Compound; Symmetry; Case; Functional; Remark; Result; measured
In4Ga2Se3S3; Cm; -; HSE06@PBE; -; calculated Eg 1.8 eV; -
MgZn2O3; Cm; In substituting for Zn (site 1 of 4), 8.33% In; DFT (PBEsol); -; "a 11.88 Å; length of lattice vector b 3.280 Å; unit-cell parameter c 7.690 Å; mean dopant-site bond length (CN = 4) 2.092 Å; per-atom volume change ΔV/V0 2.447 %"; -
zinc monoselenide (ZnSe); -; -; PBEsol+D3(BJ); -; calculated direct band gap 1.064 eV; band gap 2.69 eV (direct)
antifluorite dipotassium sulfide; -; neutral Li in an interstitial position (Liᵢ), supercell of 24 atoms, under potassium-rich conditions; TPSS; doubtful: it includes the strain energy of another functional's geometry; E_f 1.5 eV; -
Ba3Sr; Fm-3m; (110) surface, 6.8 Å film; DFT (PBEsol); -; WF 2.5 eV; -
Pb2SnS2Te; I4mm; -; DFT (PBE); -; atomic volume 31 A^3/atom; -
gallium(III) antimonide (GaSb); -; -; DFT (PBE); -; formation energy per atom -0.2 eV/atom; formation enthalpy -41.8 kJ/mol (298 K)
(110)-oriented anatase-type tin(IV) oxide surface; I4₁/amd; slab thickness = 5.7 Å; DFT (PBEsol); -; calculated direct band gap 2.017 eV; bulk SnO2 (P42/mnm): band gap 3.6 eV (bulk)
zinc-blende GaP; F-43m; -; PET-OMAD-S (machine-learned potential); -; incompressibility 78 GPa; bulk modulus 88.3 GPa
Nb-Co-Ni compound Nb₃Co₃Ni₅; Cm; -; DFT-LDA; doubtful: it includes the strain energy of another functional's geometry; formation energy per atom -0.2 eV/atom; -
scandium indium oxide (ScInO₃); R3c; (112̄0) surface plane, slab thickness = 5.4 Å; MACE-MPA-0+D3(BJ) (machine-learned potential); -; E_surf 1.6 J/m2; -
GeSiCSn; P3m1; Sb incorporated on the Sn sublattice (Sb_Sn), substitution level 1/9; DFT-LDA; -; electronic density of states near the Fermi level (within about 0.4 eV) 0.130 states/eV per atom; -